ωB97X-D3(BJ) run on gaseous As(SH)3⁻, doublet, anion of: tris(sulfanyl)arsine finished: zero-point energy = 0.742 eV, lowest vibrational frequency in the harmonic approximation = 32 cm⁻¹, max. harmonic vib. freq. = 2747 cm⁻¹
ωB97X-D3(BJ) run on gaseous MoOCl(NMe2)⁺, doublet, cation of: chloro(dimethylamido)oxomolybdenum finished: zero-point energy = 2.382 eV
ωB97X-D3(BJ) run on gaseous CF⁻, triplet, anion of: carbon monofluoride finished: zero-point energy = 0.051 eV, harm. freq. = 827 cm⁻¹
ωB97X-D3(BJ) run on gaseous CH2OH, name: hydroxymethyl radical finished: zero-point energy = 1.022 eV, lowest vibrational frequency in the harmonic approximation = 436 cm⁻¹, max. harmonic vib. freq. = 3874 cm⁻¹
ωB97X-D3(BJ) run on gaseous SiCl(OSiH3), name: chloro(siloxo)silicon finished: zero-point energy = 0.872 eV, lowest vibrational frequency in the harmonic approximation = 94 cm⁻¹, max. harmonic vib. freq. = 2278 cm⁻¹
ωB97X-D3(BJ) run on gaseous V(NMe2)⁺, quartet, cation of: (dimethylamido)vanadium finished: zero-point energy = 2.224 eV
ωB97X-D3(BJ) run on gaseous MoF4(NH2)⁺, singlet, cation of: amidotetrafluoromolybdenum finished: zero-point energy = 1.001 eV, lowest vibrational frequency in the harmonic approximation = 117 cm⁻¹, max. harmonic vib. freq. = 3613 cm⁻¹
ωB97X-D3(BJ) run on gaseous AlMe(SiH3)⁻, singlet, anion of: methyl(silyl)aluminium finished: zero-point energy = 1.556 eV
ωB97X-D3(BJ) run on gaseous GeMe3Br, name: bromotrimethylgermane finished: zero-point energy = 3.037 eV
ωB97X-D3(BJ) run on gaseous SiHF2Br, name: bromodifluorosilane finished: zero-point energy = 0.444 eV, lowest vibrational frequency in the harmonic approximation = 200 cm⁻¹, max. harmonic vib. freq. = 2357 cm⁻¹
ωB97X-D3(BJ) run on gaseous Ni(vtms)(CO)2, name: dicarbonyl(vinyltrimethylsilane)nickel finished: zero-point energy = 4.696 eV
ωB97X-D3(BJ) run on gaseous TaO(OH), name: hydroxooxotantalum finished: zero-point energy = 0.430 eV